amorphous InGaZnO₄ (a-InGaZnO₄), O atom (bonded to 2 In and 1 Ga; to 2 In and 2 Ga without the defect; 3.56 Å from the defect) at an O vacancy (charge +2; the missing O was bonded to 1 In, 2 Ga and 1 Zn; nearest metals In at 2.3 Å, Zn at 2.3 Å, Ga at 2.4 Å, Ga at 2.7 Å and Ga at 2.9 Å)
functional: r2SCAN
remark: not checked against measurements; a learned potential made the glass; includes a lasting rearrangement of the glass; without the cell's charged background, about 0.2 eV higher per unit of positive charge; with the core hole its sign may differ
initial-state contribution to the O 1s binding energy shift from the average over O atoms in the defect-free film: 0.02 eV
initial-state ΔBE(O 1s) vs. the same atom without the defect: -0.13 eV